Calculations on Cs3CdH5 [I4/mcm] with r2SCAN+rVV10 yield a density ρ of 4.01 g cm⁻³, a decomposition energy (negative if stable) of -7 meV per atom and a cohesive energy Ec of 2.00 eV atom⁻¹.
Calculations on SrTe3 [Cmcm] with r2SCAN+rVV10 yield a density ρ of 5.87 g cm⁻³, a decomposition energy (negative if stable) of 168 meV per atom, a cohesive energy Ec of 3.22 eV atom⁻¹ and a DOS at EF of 0.70 per eV per atom.
With r²SCAN, we obtain for LuNiC2 [Amm2] a density ρ of 9.37 g cm⁻³, a decomposition energy (negative if stable) of -43 meV per atom, a cohesive energy Ec of 6.47 eV atom⁻¹ and a DOS at EF of 0.22 per eV per atom.
Calculations on Li2P2S6 [C2/m] with r²SCAN yield a density ρ of 2.10 g cm⁻³, a decomposition energy (negative if stable) of 16 meV per atom and a cohesive energy Ec of 3.44 eV atom⁻¹.